Calculated properties

DFT-LDA gives C substituting for B in MgTiB4 in P6/mmm (25% C) a lattice constant a of 2.905 angstrom, a unit-cell parameter c of 6.871 angstrom, a doped-site bond distance d_avg, averaged over the 3 nearest neighbours of 1.677 angstrom and a relative change in mean atomic volume of -4.434 %.

GGA-PBEsol predicts that Zr₂Ta₃ in R3̄m, #166 has a lattice constant a of 4.755 angstrom, a unit-cell parameter c of 14.64 angstrom, a crystal density of 12.60 g/cm^3, a mean nearest-neighbour distance of 2.865 angstrom and a shortest interatomic distance of 2.854 angstrom.